DFT results

aqueous oxidation of the Si-H bond of Si-H on the dimer of a nine-atom cage cut from Si(100) and capped with H (a cluster model of silicon) by H2O2 with NH3, 1 mol dm⁻³ preassociated etchant, 3 further water molecules treated explicitly, oxidation in more than one elementary step
functional: LC-ωPBE-D3(BJ)/SMD//B3LYP-D4
remark: this method missed its lab check; the change with temperature is unreliable
log₁₀(k<sub>TST</sub>/s⁻¹) per bond (80 °C, [preassociated etchant] = 1 M): -9.6

bilayer of HfSSe (Se-Hf-S from the bottom) on HfSSe (S-Hf-Se from the bottom) in AbC AbC stacking, registry given bottom first, anions in caps
functional: rev-vdW-DF2
remark: not checked against measurements
in-plane rigid-layer mode frequency: 16.8 1/cm
out-of-plane rigid-layer mode frequency: 30.0 1/cm

orthorhombic (Pca2_1) Hf<sub>0.5</sub>Zr<sub>0.5</sub>O<sub>2</sub>(001) ferroelectric capacitor with O-terminated RuO<sub>2</sub>(100) electrodes at zero bias, 8 cation planes thick, ordered alloy, rutile RuO2 strained to fit the film, abrupt single-domain model, polarization counted from cubic fluorite, with 1/2 N added for each outermost cation at its top interface, polarized toward the top interface
functional: spin-polarized r2SCAN+rVV10 on geometries relaxed without spin
remark: not checked against measurements; an energy is sensitive to spin; the reference film became distorted at an interface; includes any change in the interface's reconstruction
energy of the N-enriched interface relative to the stoichiometric one (N<sub>2</sub> reservoir at 0 K, no corrections): 1.33 eV per N added

ZnO, Cu<sub>Zn</sub>-Mg<sub>Zn</sub> associate, charge +1, spin 1, about C1 symmetry, nucleus: Cu with 4 O at 1.89 to 1.90 Å, part of the defect and with the most spin
functional: PBEsol on HSE06 geometries
remark: transition-metal guests' couplings missed their lab check; much of the isotropic part may be the PAW potential's error; the orbital term is left out, and may be large
isotropic ⁶³Cu HFCC: -129 MHz

(Zn, Hf)-codoped Al<sub>0.67</sub>Sc<sub>0.33</sub>N in the rocksalt structure (4.17% and 4.17% of cation sites, respectively), fully relaxed, single Al<sub>28</sub>Sc<sub>16</sub>Hf<sub>2</sub>Zn<sub>2</sub>N<sub>48</sub> SQS
functional: HSE06 on r2SCAN+rVV10 geometries
remark: this method missed its lab check
calculated energy gap (counting any defect levels): 2.4 eV

C_O + H near the a-Al<sub>2</sub>O<sub>3</sub>/bixbyite-In<sub>2</sub>O<sub>3</sub>(001) interface, distance to interface 1: 6.2 Å, bixbyite In<sub>2</sub>O<sub>3</sub> side
functional: TASK
remark: one site in one model; a metastable level in HSE06; includes a wider rearrangement of the stack; an unsure charge correction; the same calculation in HSE06 missed its lab check
ε(+4/+3) − E<sub>VBM</sub> of bixbyite In<sub>2</sub>O<sub>3</sub>: 0.53 eV

bare Al(111), surface Al atom (bonded to H and 9 Al; 0.2 Å above the adsorbate-free surface's top heavy atom) beside the adsorbed product of the step NH3 → NH2* + H* (NH3 dissociates at a bond to H), coverage 0.91 per nm²
functional: r2SCAN on r2SCAN+rVV10 geometries
remark: the product may have lower forms
ground-state QTAIM charge of Al: 0.71 e
Bader charge on Al in the core-hole state, including the charge of the hole: -0.71 e

antipolar Pbca phase of Hf<sub>0.5</sub>Zr<sub>0.5</sub>O<sub>2</sub> with Er substituted on 6.25% of the cation sites and 1.56% of the O sites vacant for charge compensation, epitaxially strained to the (001) plane of the polar phase at -2% biaxial strain, in its own lowest-energy orientation, single Hf<sub>15</sub>Zr<sub>15</sub>Er<sub>2</sub>O<sub>63</sub> SQS
functional: r2SCAN+rVV10
cell volume normalised by the number of cation sites: 33.59 Å^3
in-plane film stress, averaged over the two in-plane directions (tensile > 0): -0.1 GPa

the reaction Rh(CH2CHCHCH2)(Cp)* + H* → Rh(CH2CHCHCH2)* + CpH* on Rh(111) precovered with 12.7 H per nm², 1.57 nm² cell
functional: rev-vdW-DF2
remark: this method missed its lab check on clean surfaces' barriers; an adsorbate's ring lies on the surface, and has nearly left its metal; an adsorbed state may be short-lived; the barrier may be too low, as DFT didn't follow the whole path
E<sub>a</sub> relative to separately adsorbed reactants: 0.75 eV

monoclinic ZrO<sub>2</sub>, C<sub>O</sub>-Nb<sub>Zr</sub> associate, charge 0, spin 1/2, on the O site with 4 Zr at a mean 2.21 Å, about C1 symmetry, nucleus: Zr with 6 O at 2.04 to 2.29 Å and 1 C at 2.38 Å, 2.38 Å from the atom with the most spin
functional: HSE06
remark: not checked against measurements; this charge is never the stable one
⁹¹Zr quadrupole coupling constant C<sub>Q</sub>: -21.5 MHz
nuclear quadrupole coupling asymmetry η: 0.30

HfSiO<sub>4</sub> in No. 141, Sc<sub>Hf</sub> defect, lowest-energy structure taken separately for each charge
functional: HSE06
remark: not checked against measurements
algebraically smallest eigenvalue of P<sub>ij</sub>, the elastic dipole tensor, in the -1 charge state with E<sub>F</sub> at the valence-band edge (positive if the crystal expands): 1.6 eV
second-largest principal value of the elastic dipole tensor P<sub>ij</sub> at q = -1 with the Fermi level at the valence band edge (positive sign for expansion): 1.6 eV
highest principal component of the elastic dipole tensor, P<sub>max</sub> (charge state -1, Fermi level at the valence band maximum, positive for expansion of the host): 3.2 eV

gas-phase abstraction Rh(EtCp)(cod) + OH → Rh(cyclo[C(CHCH3)CHCHCHCH])(cod) + H2O, cod: 1,5-cyclooctadiene
functional: ωB97X-D3(BJ)
r(C–H) of the reacting bond in the first reactant: 1.10 Å
Mayer bond order of the reacting C-H bond in the first reactant: 0.93
net charge on the Rh atom in reactant 1 by Hirshfeld partitioning: 0.35 e
first-reactant Hirshfeld net charge on the reacting C: -0.07 e

CHC* → C2* + H* step on a η2-CuAl(001) slab with Al/Cu termination, Miller indices referred to axes b < c < a
functional: harmonic transition-state theory on r2SCAN+rVV10//rev-vdW-DF2
remark: the same calculation in rev-vdW-DF2 missed its lab check on barriers
log10 of the forward rate constant in s⁻¹ at 200 °C: 4.1
log10 of the forward rate constant in s⁻¹ at 300 °C: 5.6
log10 of the forward rate constant in s⁻¹ at 400 °C: 6.6
log10 of the reverse rate constant in s⁻¹ at 300 °C, per site at unit coverages: 6.8

Cl_i in a-In-Ga-Zn-O (In:Ga:Zn = 4:1:1), at a site where it rests at charge -1 as a chloride ion, with Cl bonded to Zn at 2.40 Å, In at 2.55 Å, In at 2.78 Å, In at 2.98 Å, Fermi level at the conduction band minimum, against ½Cl2
functional: DD-PBE0
remark: a learned potential made the glass; not checked against measurements; one site in one model; includes a lasting rearrangement of the glass
E^f (q = -1): -0.45 eV

a Si dangling bond (backed by one Ge, one O and one Si) near the interface of SiO2 on Si0.5Ge0.5(001) strained to Si, 0.7 Å into the Si0.5Ge0.5 from interface 2, total charge 0, reaction: Si-H + HF → Si-F + H2
functional: RPBE
remark: one path at one site in one model; the products have a lower arrangement; not checked against measurements
barrier height for the reverse reaction: 1.51 eV
energy change of the reaction (products minus reactants): -0.33 eV

an extra Ti atom in amorphous Ir45Ta55, relaxed from the largest voids, mean over sites
functional: r2SCAN
remark: this method missed its lab check; a learned potential made the glass; single hops understate the barrier to diffusion
lowest single-hop migration barrier: 1.55 eV

a-In–Ga–Zn–O with cation ratio In:Ga:Zn = 2:3:1, In atom (bonded to 6 O at 2.11 to 2.39 Å), non-defective cell, melt-quench realization 8
functional: HSE06 on r2SCAN geometries
remark: such values missed their lab check, which had only other elements; a learned potential made the glass; the sign means little, as η is near 1
indium-115 quadrupolar coupling C_Q: -153 MHz

unpassivated (110) face of rutile-structured TiO<sub>2</sub>, ordered monolayer of the phosphonic acid C4H11O3P (R-PO(OH)2 → RPO3H* + H*, R = butyl, H* on a surface anion), grafting density 2.61 molecules/nm², 1 per simulation cell
functional: optB88-vdW on rev-vdW-DF2 geometries
remark: not checked against measurements; sensitive to the slab's thickness
ΔE<sub>rxn</sub> per molecule (vs uncoated surface + gas, negative if favourable): -3.16 eV

a-In–Ga–Zn–O with cation ratio In:Ga:Zn = 1:3:6, Ga atom (bonded to 4 O; 3.95 Å from the defect) at interstitial H (charge -1; as H on metal; nearest metals Zn at 1.7 Å, Zn at 1.9 Å, Zn at 2.0 Å, Zn at 3.1 Å and Zn at 3.4 Å)
functional: r2SCAN
remark: such values missed their lab check; a learned potential made the glass; usually not the lowest form at this charge; includes a lasting rearrangement of the glass; the sign means little, as η is near 1
⁷¹Ga C_Q: 13.6 MHz
asymmetry parameter of the nuclear quadrupole interaction: 0.99

OH on Al/Co-terminated CoAl(110) in the presence of preadsorbed oxygen (13.2 × 10¹⁴ atoms/cm²), simulation cell of 0.91 nm² in the surface plane
functional: r2SCAN+rVV10//rev-vdW-DF2
remark: the same calculation in rev-vdW-DF2 missed its lab check on clean surfaces; the surface itself rearranges; the energy of spin polarization is rev-vdW-DF2's; the layer rearranges into a higher form than its reference, and a lower one may exist; an adsorbed state may be short-lived; may include a further rebuilding of the surface; the slab's lower magnetic state isn't used
formation energy relative to H<sub>2</sub>O(g) and H<sub>2</sub>(g): -2.40 eV

Si<sub>2</sub>N<sub>2</sub>O-covered Si(001), N atom (bonded to 3 Si at 1.76 to 1.78 Å; 2.4 Å from the defect's centre; 0.2 Å into the Si from the interface) at an O vacancy (charge 0; 0.5 Å into the amorphous Si2N2O from the interface) in a stack
functional: r2SCAN ΔSCF on HSE06 geometries
remark: atoms' shifts narrowly missed their lab check; one small model of the interface; includes this model's interface dipole
N 1s chemical shift from the average binding energy in the bulk-like region of the amorphous Si<sub>2</sub>N<sub>2</sub>O in the absence of the defect: -0.37 eV

4H-SiC in No. 186, Be<sub>Si</sub>-F<sub>i</sub> associate, lowest-energy structure taken separately for each charge
functional: DD-r2SCAN
remark: the pair may not be bound; not checked against measurements
algebraically smallest eigenvalue of P<sub>ij</sub>, the elastic dipole tensor, in the -3 charge state with E<sub>F</sub> at the valence-band edge (positive if the crystal expands): 8.6 eV
second-largest principal value of the elastic dipole tensor P<sub>ij</sub> at q = -3 with the Fermi level at the valence band edge (positive sign for expansion): 11.2 eV
highest principal component of the elastic dipole tensor, P<sub>max</sub> (charge state -3, Fermi level at the valence band maximum, positive for expansion of the host): 21.5 eV

reaction of H<sub>3</sub>O⁺(aq) with the low-k SiOCH model cluster Si(CH<sub>3</sub>)(OH)<sub>2</sub>-CH<sub>3</sub> that hydrolyzes the Si–C bond, extra explicit H2O: 3, etchant: 1 mol/L, mechanism: dissociative
functional: ωB97M-V/SMD//B3LYP-D4
remark: this method missed its lab check; probably too high, as the hydronium must stay beside the bond
effective activation Gibbs energy at 25 °C (maximum rise above the lowest preceding minimum, reactants included): 161.9 kJ mol⁻¹
per-bond log10 TST rate (rate in s⁻¹) for 1 M etchant at T = 25 °C: -15.6
log10 of the bimolecular Eyring rate constant per bond (L mol⁻¹ s⁻¹, 25 °C, dilute limit): -15.6

NiSi2 in Fm-3m, Ir on Ni's site, rich limits set by the pure elements or spontaneous vacancies, ignoring other compounds
functional: RPBE on r2SCAN geometries
remark: not checked against measurements
dissolution energy of Ir from bulk Ir (Ni-rich): -0.70 eV
dissolution energy of Ir from bulk Ir (Si-rich): -1.64 eV

amorphous HfO2 with 6.7 OH per nm², N atom (in C12H29N3Ta; bonded to C and Ta) of the adsorbed product of the step O-H* + Ta(NtBu)(NEt2)3 → O-Ta(NtBu)(NEt2)2* + HNEt2, coverage 0.84 per nm²
functional: r2SCAN ΔSCF on r2SCAN+rVV10 geometries
remark: not checked against measurements; one small patch, and a learned potential made the glass; the product may have lower forms
core-level N 1s binding-energy shift (relative to N bonded to C and Ta in gaseous Ta(NtBu)(NEt2)3): -0.70 eV
initial-state part of the N 1s shift (relative to N bonded to C and Ta in gaseous Ta(NtBu)(NEt2)3): 0.05 eV
final-state (screening) part of the N 1s shift (relative to N bonded to C and Ta in gaseous Ta(NtBu)(NEt2)3): -0.75 eV

In-Ga-O in the amorphous phase (In:Ga at. ratio 1:5), O atom (bonded to 3 Ga; 2.38 Å from the defect) at an O vacancy holding two H (charge 0; as two H on metals; the missing O was bonded to 3 Ga; nearest metals Ga at 1.9 Å, Ga at 1.9 Å, Ga at 2.1 Å, Ga at 3.1 Å and Ga at 3.6 Å)
functional: r2SCAN
remark: not checked against measurements; a learned potential made the glass; with the core hole its sign may differ
O 1s XPS binding energy shift (initial-state approximation) referenced to the mean of all O sites in the defect-free film: 0.21 eV
ΔE<sub>B</sub>(O 1s, initial state) with respect to the same site in the defect-free cell: -0.01 eV

(111)-oriented copper with 1.5 × 10¹⁴ sulfur atoms/cm² added to its bare surface, recoil ejection of CuS from the surface, kick along the outward normal to the group CuS as a whole with ligands that it shared with its neighbours, which has 9 Cu-Cu and 2 S-Cu bonds to the surface and whose Cu lies 1.60 Å below the highest atom, 0.66 nm² cell at 0 K
functional: r2SCAN molecular dynamics
remark: this method missed its lab check on differences between elements' cohesive energies; the threshold for a recoil of one of its atoms alone could be quite different
threshold recoil energy E<sub>th</sub>: 8.75 eV
ratio of the threshold recoil energy T<sub>th</sub> to the fixed-atom removal energy E<sub>rem</sub>: 1.40

Ga-Zn-O in the amorphous phase (Ga:Zn at. ratio 2:1), O atom (bonded to 3 Ga at 1.81 to 1.92 Å), non-defective cell, melt-quench realization 7
functional: HSE06 on r2SCAN geometries
remark: such values missed their lab check; a learned potential made the glass
¹⁷O quadrupole coupling C_Q (eQV_zz/h): 5.46 MHz

iodine transfer from cyclo[C(CH<sub>2</sub>CH<sub>3</sub>)(SiI)CHCHCHCH]* to the Ni/Si-terminated NiSi(010) surface (axes b < a < c), giving cyclo[C(CH<sub>2</sub>CH<sub>3</sub>)(Si)CHCHCHCH]* + I*
functional: rev-vdW-DF2
remark: the saddle has no imaginary mode on a rigid slab
silicon-iodine distance in the activated complex (bond being broken): 2.86 Å
total net Bader charge of the adsorbed species in the TS geometry: -1.24 e
ZPE correction to the forward barrier: -0.01 eV

a Si vacancy near the interface of ZrO2/SiO2 on Si(001), 1.7 Å into the Si from interface 1, the upper (001) face of Si against SiO2, at a site bonded to 4 Si
functional: HSE06
remark: one site in one model; includes a wider rearrangement of the stack; this method missed its lab check
E − E<sub>v</sub> of Si for the vertical 0 → -1 transition: 0.84 eV
Franck-Condon shift in the final state of the 0 → -1 charge transition: 0.20 eV
E − E<sub>v</sub> of Si for the vertical -1 → 0 transition: 0.47 eV
Franck-Condon shift in the final state of the -1 → 0 charge transition: 0.18 eV
mass-weighted displacement ΔQ between charge states 0 and -1: 2.3 amu^½ Å

MoSi<sub>2</sub> in No. 139, vacancy-mediated migration of Be, substituting for Si, as a complex with a vacant Si site
functional: r2SCAN
Bader charge on Be in the most stable configuration: 1.42 e
magnetic moment of the beryllium atom in the minimum-energy configuration: 0 μ_B
ground-state relaxation volume: -4.7 Å^3
nearest beryllium-silicon separation in the lowest-energy state: 2.48 Å
nearest beryllium-molybdenum separation in the lowest-energy state: 2.61 Å

AlCl₂F(ads) → AlClF(ads) + Cl(ads) on Al-terminated D023-ZrAl₃(110)
functional: harmonic transition-state theory on optB88-vdW//rev-vdW-DF2
remark: the same calculation in rev-vdW-DF2 missed its lab check on barriers
log10 of the forward rate constant in s⁻¹ at 200 °C: 10.7
log10 of the forward rate constant in s⁻¹ at 300 °C: 11.1
log10 of the forward rate constant in s⁻¹ at 400 °C: 11.3
log10 of the reverse rate constant in s⁻¹ at 300 °C, per site at unit coverages: 11.5
log10 of the reactive uptake coefficient per gas-surface collision at T = 300 °C: 0.0